First-principles data

Crystal; Symmetry; Theory; Result
LiTlMoCl6; C2; DFT-HSE06; sizes of the largest moments within atomic spheres (Mo) 1.39 μB
tetragonal Ca3Mn2AmO8; P4mm; DFT-HSE06; "sizes of the largest moments within atomic spheres (Am) 5.26 μB; sizes of the largest moments within atomic spheres (Mn) 3.05 μB"